1. tetragonal Pt2Ru (space group #139): r2SCAN calculated E_g 0.0 eV
2. double perovskite NiMnIn2O6, (010) surface, 5.3 Å thick layer: r2SCAN+rVV10 magnetic moment per atom 0.5 μB per atom
3. orthorhombic MnZn2PN4 (space group #42), aluminum atom occupying a zinc lattice site (AlZn), substitution level 1/8: SevenNet-0 (machine-learned potential) substitution energy -2.7 eV
4. orthorhombic Zn3CdSTe3 (space group #25), bismuth atom occupying a tellurium lattice site (BiTe) (next to 2 Cd and 2 Zn), substitution level 1/12: LC-ωPBE calculated widest band gap in the vicinity of the Fermi level 4.749 eV, calculated HOMO-LUMO gap 4.749 eV, net magnetic moment of the simulation cell (spin only) 1 μB, largest on-site spin moment 0.286 μB
5. trigonal dimolybdenum carbide (Mo2C) (space group #162), (10-10) surface, 13.5 Å thick layer: PBEsol work function φ 4.4 eV [measured: Mo2C (phase not stated): work function = 4.74 eV]
6. K2Mo3As3 (space group P-6m2), neutral As-on-Mo antisite (site 1 of 2), 32-atom cell, from the pure elements: GAM (remark: doubtful: it includes the strain energy of another functional's geometry) formation energy 1.2 eV
7. cubic cobalt(II,III) oxide (Co3O4) (space group #227), neutral native oxygen interstitial (O_i), supercell size: 28 atoms: PBEsol net magnetic moment of the simulation cell (spin only) 0.000 μB, largest on-site spin moment 2.118 μB
8. tetragonal Pd3Pt (space group #139): r2SCAN density of states within about 0.2 eV of the Fermi energy 1.965 states/eV per atom, average electron speed at the Fermi level 2.655 10⁵ m/s
9. orthorhombic perovskite GaYO3, (100) surface, 5.5 Å thick layer: HSE06 calculated E_g 4.2 eV
10. cubic NiInSb (space group #216), (110) surface, 8.7 Å thick layer: r2SCAN density of states within about 0.2 eV of the Fermi energy 0.332 states/eV per atom
11. orthorhombic Al3NbTi2 (space group #65), (100) surface, 9.9 Å thick layer: r2SCAN mean NN distance 2.776 angstrom, separation of the film's two opposite outermost atomic planes 7.973 angstrom, shortest nearest-neighbor distance 2.746 angstrom
12. orthorhombic Ti2MgCaO6 (space group #31): r2SCAN (remark: doubtful) effective mass of electrons 1.10 mₑ
13. triclinic Al3Cu3Pt4 (space group #1), neutral platinum monovacancy (VPt) (next to 3 Al, 5 Cu and 3 Pt), 30-atom cell, chemical potentials of the pure elements: r2SCAN formation energy 2.1 eV
14. monoclinic Zn5SSe2Te2 (space group #8), (010) surface, 6.1 Å thick layer: HSE06 surface formation energy 0.3 J/m2
15. cubic IrRuMgGe (space group #216), lithium atom occupying a magnesium lattice site (LiMg), substitution level 1/8: r2SCAN a 6.037 angstrom, average distance from the dopant site to its 8 nearest neighbors 2.588 angstrom, per-atom volume change ΔV/V_0 -0.938 %
16. cubic IrFeRuSi (space group #216): r2SCAN magnetic moment per atom 1.1 μB per atom